Calculated properties

Task: estimate the PET-OMAD-S (machine-learned potential) result for D022 niobium trialuminide (biaxial ε∥ = -1%, (110) plane).
Answer: energy relative to the unstrained cell 2.819 meV/atom and mean in-plane stress, positive in tension -3.018 GPa

Q: What does PBEsol give for Ruddlesden-Popper Zr3Ba4S10 (No. 139) (uniaxial [110] strain of +1.5%)?
A: The energy relative to the unstrained cell is 1.452 meV/atom and the uniaxial stress, positive in tension is 1.212 GPa.